Calculated properties

| Formula | Space group | Theory | Result |
|---|---|---|---|
| TiRh3Fe4Zn4O16 | P-1, #2 | r2SCAN+U | theoretical VBM–CBM gap 0.70 eV |
| CuSc2Si | P2_1/m, #11 | r²SCAN | modulus of rigidity 56 GPa; Young's modulus E 141 GPa |
| AlYSe3 | Pm, #6 | rev-vdW-DF2 | E_form -1.38 eV/atom |
| Tl3Sr5(102) slab | I4/mcm, #140 | GGA-PBEsol | vacuum work function 2.92 eV |